{"compound": "Mn-Fe compound MnFe", "space_group": "Cmmm", "method": "r²SCAN", "remark": "doubtful", "lowest optical phonon at the zone centre (negative if imaginary) [cm⁻¹]": 174.5}
{"compound": "Si3C", "space_group": "Imm2", "method": "CHGNet 0.3.0 (machine-learned potential)", "lowest optical phonon at the zone centre (negative if imaginary) [cm⁻¹]": 81.62}
{"compound": "Ba4SrAu2S7O", "space_group": "Cm", "system": "+1.5% biaxial strain in the (100) plane", "method": "PET-MAD-S 1.6 (machine-learned potential)", "lowest optical phonon at the zone centre (negative if imaginary) [cm⁻¹]": 41.29}
{"compound": "Hf2SnS4Se2", "space_group": "P3m1", "method": "SevenNet-l3i5+D3(BJ) (machine-learned potential)", "lowest optical phonon at the zone centre (negative if imaginary) [cm⁻¹]": 21.51}
{"compound": "hexagonal close-packed Al", "system": "uniaxially strained by -1.6% along [0001]", "method": "EAM (force field)", "lowest optical phonon at the zone centre (negative if imaginary) [cm⁻¹]": 137.0}
{"compound": "PbK2F2Cl2", "space_group": "I4/mmm", "method": "SevenNet-l3i5 (machine-learned potential)", "lowest optical phonon at the zone centre (negative if imaginary) [cm⁻¹]": -66.87}
{"compound": "L12 Co3Ti", "system": "under biaxial strain of -0.75% in the (001) plane", "method": "MEAM (force field)", "lowest optical phonon at the zone centre (negative if imaginary) [cm⁻¹]": 172.7}
{"compound": "Pd-Au-Al compound Pd2AuAl3", "space_group": "P4/mmm", "method": "HSE06", "lowest optical phonon at the zone centre (negative if imaginary) [cm⁻¹]": 50.07}